Simulation summary

ordered NaTa0.5Nb0.5O3 (space group #123), shear strain of +1.12% between the [001] and [100] directions by DFT (PBEsol) (remark: doubtful) -> harmonic mean of the directional hole effective masses 1.637 m₀
spinel Na2WO4, uniaxially strained by -4.5% along [111] by DFT (PBEsol) (remark: doubtful) -> harmonic mean of the directional hole effective masses 4.110 m₀